## tetragonal CoNiSi$_4$ (P4/mmm, no. 123)
r²SCAN results
electronic DOS in a window of about ±0.4 eV centered on the Fermi energy: 0.177 states/eV per atom

## rhombohedral alumina (R3m, no. 160), (11$\bar{2}$0)-oriented surface, 4.5 Å film
PBEsol results
conduction band minimum below the vacuum level: 3.55 eV
observed: Al2O3 (phase not stated): electron affinity = 1.35 eV

## tungsten carbide, (11-20) film, about 9 Å thick, with As for the outermost C
optB88-vdW results
computed band gap E$_g$: 0.00 eV

## triclinic Sn$_3$GeSi$_8$ (P1, no. 1)
PBE results
remark: doubtful: it includes the strain energy of another functional's geometry
E$_{form}$: 0.11 eV atom⁻¹

## SnGeO4 (Cmmm)
PBE results
a-axis length: 6.527 angstrom
unit-cell edge length b: 6.645 angstrom
cell length c: 3.087 angstrom
mass density: 6.334 g/cm³
mean nearest-neighbour (NN) spacing: 1.952 angstrom
shortest interatomic contact: 1.909 angstrom

## rhombohedral AgZn (R$\bar{3}$m, no. 166)
LAK results
computed band gap E$_g$: 0.00 eV
observed: AgZn (phase not stated): band gap = 0 eV (metallic, no gap)

## cubic V$_4$Fe$_4$BiSb$_3$ (P$\bar{4}$3m, no. 215)
r²SCAN results
E$_{form}$: 0.01 eV atom⁻¹

## monoclinic Ta$_2$Nb$_3$WC$_6$ (C2/m, no. 12)
PBE results
electronic DOS in a window of about ±0.4 eV centered on the Fermi energy: 0.359 states/eV per atom